Simulation summary

When a surface O atom (bonded to Ga and In, and to Mo of the adsorbate; 2.0 Å below the adsorbate-free surface's top heavy atom) beside intact adsorbed MoO2Cl2 on amorphous InGaZnO4 with 6.9 OH per nm² (coverage 0.86 per nm²) is calculated with r2SCAN+rVV10 (remark: one small patch, and a learned potential made the glass; the surface is metastable, as it has a lower form; partly dissociated, with a bond stretched by over 18%; at best metastable, as a reacted form is lower; a bond of the surface opens), the bond length d(O-Ga) is 2.04 Å, the bond length d(O-In) is 2.21 Å and the bond length between surface O and adsorbate Mo is 1.91 Å.